Computed values

PET-OMat-S (machine-learned potential) predicts that FeRh2Ga3 (P4/mmm) has a modulus of rigidity (Hill average) of 78.12 GPa, a modulus of elasticity (Hill average) of 204.3 GPa, a single-crystal elastic constant C11 of 279.6 GPa, a single-crystal elastic constant C12 of 122.6 GPa, a single-crystal elastic constant C13 of 125.3 GPa and a single-crystal elastic constant C33 of 288.7 GPa. PET-OMat-S (machine-learned potential) gives ScMn2Al5 (I4/mmm) a modulus of rigidity (Hill average) of 75.25 GPa, a modulus of elasticity (Hill average) of 181.4 GPa, a Poisson's ratio from the Hill-averaged bulk and shear moduli of 0.206, a speed of sound (longitudinal, polycrystalline) of 7.182 km/s, a S-wave velocity of the polycrystalline material of 4.372 km/s and an elastic-constant Debye temperature T$_{D}$ of 579.5 K. MACE-MPA-0 (machine-learned potential) gives La$_{2}$RhIn$_{4}$Si$_{2}$ (lanthanum rhodium indium silicide) (No. 139) a modulus of rigidity (Hill average) of 36.97 GPa, a modulus of elasticity (Hill average) of 93.64 GPa, a single-crystal elastic constant C11 of 111.5 GPa, a single-crystal elastic constant C12 of 42.42 GPa, a single-crystal elastic constant C13 of 44.39 GPa and a single-crystal elastic constant C33 of 116.0 GPa. PET-OMat-S (machine-learned potential) gives Ge2 N8 Si1 Sn3 (No. 160) a modulus of rigidity (Hill average) of 133.4 GPa, a modulus of elasticity (Hill average) of 324.1 GPa, a single-crystal elastic constant C11 of 380.2 GPa, a single-crystal elastic constant C12 of 106.9 GPa, a single-crystal elastic constant C13 of 72.16 GPa and a single-crystal elastic constant C33 of 439.2 GPa.